Computed values

hybrid DFT (HSE06) gives F on O's site in MgMoTeO6 in P21212 (site 4c at 0.22 0.67 0.11) a (+/0) defect level above the top of the valence band of 3.43 eV, a (+/0) defect level below the bottom of the conduction band of 0.76 eV, a (0/-) defect level above the top of the valence band of 3.54 eV and a (0/-) defect level below the bottom of the conduction band of 0.65 eV.
r2SCAN with HSE06 band edges predicts that an O self-interstitial in O8Sr2Zr3 in C2/m, No. 12 (remark: further charges may be stable) has a (0/2-) defect level above the top of the valence band of 2.55 eV and a (0/2-) defect level below the bottom of the conduction band of 2.95 eV.
r2SCAN with HSE06 band edges gives a Mo-on-Al antisite in orthorhombic Al2Mo3O12 a (0/-) defect level above the top of the valence band of 4.82 eV, a (0/-) defect level below the bottom of the conduction band of 0.46 eV, a (-/2-) defect level above the top of the valence band of 5.24 eV and a (-/2-) defect level below the bottom of the conduction band of 0.04 eV.
hybrid DFT (HSE06) predicts that V on Sn's site in TiSn3O8 in Immm (site 2b at 0 0.5 0.5) has a (+/0) defect level above the top of the valence band of 1.14 eV, a (+/0) defect level below the bottom of the conduction band of 2.64 eV, a (0/-) defect level above the top of the valence band of 2.36 eV and a (0/-) defect level below the bottom of the conduction band of 1.42 eV.